HSE06 predicts that NaLiNb2O6 [R3] (remark: doubtful: it includes the strain energy of another functional's geometry) has a ΔH_mix relative to LiNbO3 (R3c) and NaNbO3 (R3c) of 16.11 meV atom⁻¹. MACE-MPA-0 (machine-learned potential) gives the (010) surface of Ga2NbScSb2 [Amm2, orthorhombic] (5.9 Å film) a γ_surf of 1.00 J/m². rev-vdW-DF2 predicts that ordered Ge1.5Sn0.5SiN4 [Pm, monoclinic] (remark: doubtful: the cell and its end members may not have kept one structure) has a ΔH_mix relative to Ge3Si3N8 (P-6) and Ge3Sn3N8 (P-6) of 62.95 meV atom⁻¹. r2SCAN gives the (0001) surface of hcp Mn [P63/mmc] (8.0 Å film) (remark: doubtful) a work function φ of 5.11 eV. As measured, Mn (I-43m) has a work function of 3.9 eV (polycrystal, preferred literature value). PBEsol predicts that Cd substituting for In in Nb3In [Pm-3n] (1 in 8) has a density of states within about 0.4 eV of the Fermi energy of 1.300 states/eV per atom. PBE0@PBE predicts that the (001) surface of cassiterite (stannic oxide) (6.4 Å film) has a conduction band minimum below the vacuum level of 5.58 eV. Measurements on SnO2 (P42/mnm) find an electron affinity of 4.8 eV. optB86b-vdW gives VTaP2 [Imm2, orthorhombic] (remark: doubtful: it includes the strain energy of another functional's geometry) a formation enthalpy of -0.88 eV per atom. MACE-MPA-0+D3(BJ) (machine-learned potential) gives InSbSeTe2 [R3m, rhombohedral] a Voigt–Reuss–Hill shear modulus of 13.90 GPa, an isotropic Young's modulus in the Voigt–Reuss–Hill (VRH) scheme of 36.15 GPa, an elastic constant C11 of 61.47 GPa, an elastic constant C12 of 30.52 GPa, an elastic constant C13 of 20.77 GPa and an elastic constant C33 of 29.65 GPa. MACE-MPA-0 (machine-learned potential) predicts that a neutral missing Ba atom (V_Ba) in ordered Ba0.25Sr0.75 [Fm-3m, cubic] (32-atom cell, Ba-rich) has a formation enthalpy of 0.78 eV. LAK predicts that a neutral Ge-on-Si antisite defect (Ge_Si) (next to 3 Ge, 2 Si and 5 W) in ordered WGe0.5Si1.5 [Amm2, orthorhombic] (36-atom cell) has a density of states within about 0.4 eV of the Fermi energy of 0.119 states/eV per atom. PBEsol predicts that a neutral missing F atom (V_F) in rutile cobalt difluoride (24-atom cell) has an average outward relaxation of the first-neighbor shell around the defect of -0.125 Å and a maximum host-atom displacement Δr_max of 0.143 Å. PBE predicts that the (010) surface of ordered Ba0.5Sr0.5Mg [Cm, monoclinic] (4.1 Å film) has a γ_surf of 0.47 J/m². HSE06 gives a substitutional N impurity at the O site (N_O) (next to 3 Mg and 1 Zn) in ordered Mg0.5Zn0.5O [P3m1, trigonal] (1 in 18) a computed occupied-unoccupied gap of 2.075 eV, a total magnetization of the cell of 1 μ_B and a highest spin magnetic moment among all atomic sites of 0.550 μ_B. HSE06@PBE gives a neutral missing O atom (V_O) (next to 4 Ge) in ordered Sn0.5Ge0.5O [P4/nmm, tetragonal] (32-atom cell) (remark: doubtful) a computed maximum gap around the Fermi energy of 0.502 eV. r2SCAN predicts that the (110) surface of zinc-blende tin carbide (3.6 Å film, hydrogen-capped) has a conduction band minimum below the vacuum level of 1.81 eV. PBE gives a sheet of ordered BiSbS1.5Te1.5 a unit-cell edge length a of 4.183 Å, a b-axis lattice constant of 7.278 Å and a height difference Δz between the highest and lowest atoms of 7.323 Å. PBE predicts that Ga3TiO6 [R3, rhombohedral] (remark: doubtful: it includes the strain energy of another functional's geometry) has a ΔH_mix relative to Ga2O3 (R-3c) and Ti2O3 (R-3c) of 65.93 meV atom⁻¹. LDA gives CdZnMgO3 [Cm, monoclinic] (remark: doubtful) a direction-averaged hole mass m_h (harmonic mean) of 0.438 mₑ. MACE-MPA-0 (machine-learned potential) gives CuNiRu [I4mm, tetragonal] a Voigt–Reuss–Hill shear modulus of 81.81 GPa, an isotropic Young's modulus in the Voigt–Reuss–Hill (VRH) scheme of 215.1 GPa, an elastic constant C11 of 291.6 GPa, an elastic constant C12 of 131.7 GPa, an elastic constant C13 of 159.0 GPa and an elastic constant C33 of 254.9 GPa. PBEsol gives ordered Sn0.25Ge0.25Si0.5O2 [P1, triclinic] a Θ_D (elastic) of 324.9 K. LDA gives V3NbO8 [C222, orthorhombic] a formation enthalpy of -2.77 eV per atom. optB88-vdW gives the (11-20) surface of SrHfSbBi [R3m, rhombohedral] (8.5 Å film) an E_vac − E_VBM of 3.88 eV. PBEsol predicts that the (110) surface of chalcopyrite zinc tin phosphide [I-42d, tetragonal] (8.0 Å film) has a conduction band minimum below the vacuum level of 4.53 eV. Experimentally, ZnSnP2 (chalcopyrite, I-42d) has an electron affinity of 4.25 eV. PBE gives the (010) surface of Hf2CN [Pmmn, orthorhombic] (9.2 Å film) a γ_surf of 1.58 J/m². r2SCAN gives the (110) surface of CuPtHf2 [P4/mmm, tetragonal] (7.0 Å film) a computed bandgap of 0.00 eV. HSE06 gives the (001) surface of lithium scandate (LiScO2) [P41212, tetragonal] (6.6 Å film) a computed minimum direct band gap of 4.511 eV. PBEsol gives Ni2ThB2C [I4/mmm, tetragonal] a density of states within about 0.4 eV of the Fermi energy of 0.503 states/eV per atom. r2SCAN+rVV10 gives Fe2CoNi [Cm] a density of states within about 0.2 eV of the Fermi energy of 0.682 states/eV per atom, an avg. Fermi velocity v_F of 3.556 10⁵ m/s, a spin polarization near the Fermi level of -60.57 % and a highest spin magnetic moment among all atomic sites of 2.934 μ_B. LDA+SOC predicts that the (110) surface of rock-salt lanthanum phosphide (12.7 Å film) has a computed bandgap of 0.00 eV. PBE predicts that a (001) film of W (about 14 Å thick, with Au for the outermost W) has a density of states within about 0.2 eV of the Fermi energy of 0.690 states/eV per atom. PBEsol gives a sheet of ordered ZrTe1.5Se0.5 a work function φ of 4.93 eV. PBEsol gives As substituting for Sn (next to 1 Si and 3 Sn) in SnSi2 [C2/m] (12.5% As) a density of states within about 0.4 eV of the Fermi energy of 0.210 states/eV per atom.